| formula | space group | system | functional | remark | result |
|---|---|---|---|---|---|
| Ca2AlBiO6 | P21/c | (010) surface, 5.6 Å film | r²SCAN | - | electron affinity 4.01 eV |
| HgPH3 | No. 11 | - | DFT-LDA | - | calculated smallest direct gap 2.132 eV |
| ScTeS2 | No. 11 | - | OFR2 | doubtful | density of states within about 0.4 eV of the Fermi level 0.195 states/eV per atom |
| ZrTi2Fe3 | No. 123 | (110) surface plane, 6.3-Å-thick slab | r²SCAN | doubtful | work function 4.33 eV |
| Au3Cu2 | No. 139 | (110) surface plane, 6.0-Å-thick slab | BEEF-vdW | - | density of states within about 0.2 eV of the Fermi level 0.324 states/eV per atom |
| Ti2Mo3Si3 | No. 72 | - | MACE-MPA-0 (machine-learned potential) | - | formation energy -0.64 eV/atom |
| Eu3B2O6 | R-3c | Si substituting for B, 1 in 8 | GGA-PBEsol | - | net spin moment of the cell 83 μB; largest spin moment on one atom 6.681 μB |
| MnFe7 | No. 123 | - | r²SCAN | doubtful: the cells may be in different spin or electronic states, so their differences needn't come from the stated change | density of states within about 0.4 eV of the Fermi level 0.630 states/eV per atom; spin polarisation near the Fermi level -13.93 %; largest spin moment on one atom 2.781 μB |
| NbIrNiZn | No. 119 | Li incorporated on the Ni sublattice (LiNi), on 1 of 8 sublattice sites | r²SCAN | doubtful: the average over energy may be far from the value at the Fermi level itself, and can even change the other way | density of states within about 0.4 eV of the Fermi level 0.482 states/eV per atom |
| NiAs-type BaO | P63/mmc | Rb substituting for Ba, 1 in 18 | r²SCAN | - | substitution energy 3.88 eV |
| Ba6PdN | No. 12 | neutral vacant Ba site (VBa) (14-fold site), 32-site supercell, all Δμ = 0 relative to the elemental phases | GGA-PBEsol | - | formation energy 1.04 eV |
| Hf3TiSe4Te4 | No. 156 | Bi incorporated on the Se sublattice (BiSe) (site 3 of 4), on 1 of 12 sublattice sites | optB88-vdW | doubtful: it includes the strain energy of another functional's geometry | substitution energy 2.85 eV |
| CrAsTe | No. 29 | (100) surface plane, 9.4-Å-thick slab | SCAN+rVV10 | - | magnetic moment 1.00 μB/atom |
| SiC2N4 | Pn-3m | - | B1WC | - | calculated widest gap near the Fermi level 5.542 eV; calculated gap between filled and empty levels 5.542 eV |
| TiCo2Ni3Al4 | No. 99 | - | PET-OMat-S (machine-learned potential) | - | bulk modulus 163 GPa |
| Ta3V3Pt2 | No. 155 | - | GGA-PBEsol | - | density of states within about 0.4 eV of the Fermi level 1.168 states/eV per atom; energy of mixing from V3Pt and Ta3Pt in the Pm-3n structure 14.75 meV/atom |
| cinnabar-type HgSe | - | Sn incorporated on the Hg sublattice (SnHg), on 1 of 12 sublattice sites | PET-OMat-S (machine-learned potential) | doubtful: it includes the strain energy of another functional's geometry | substitution energy -0.11 eV |
| Hf2TiSSe5 | No. 1 | - | DFT-LDA | - | density of states within about 0.4 eV of the Fermi level 0.205 states/eV per atom |
| CoNb3S6 | P6322 | Zr substituting for Nb (site 1 of 2), 1 in 12 | r²SCAN | doubtful: a missing or small moment may come from starting with too little spin, or none | density of states within about 0.4 eV of the Fermi level 0.409 states/eV per atom |
| Cd2Zn2SeTe3 | C2 | Sb substituting for Te (site 1 of 2), 1 in 12 | HSE | doubtful: it includes the strain energy of another functional's geometry | substitution energy 2.15 eV |
| In4Ga4S3Se5 | No. 156 | - | DD-RSH-CAM | - | calculated widest gap near the Fermi level 1.749 eV; calculated gap between filled and empty levels 1.749 eV |
| Zr3Co2Au | No. 123 | - | HSE | - | spin polarisation near the Fermi level 30.25 %; largest spin moment on one atom 1.806 μB |
| LiHfPtAl | F-43m | - | r²SCAN | - | calculated widest gap near the Fermi level 1.529 eV; calculated gap between filled and empty levels 1.529 eV |
| Sr3MgCu3 | No. 11 | - | GGA-PBEsol | - | density of states within about 0.4 eV of the Fermi level 0.585 states/eV per atom |